Calculated properties

With MACE-MPA-0 (machine-learned potential), we obtain for Sc₂TaNbO₈ (No. 71) (remark: without LO-TO splitting) a top zone-centre optical mode of 763 1/cm.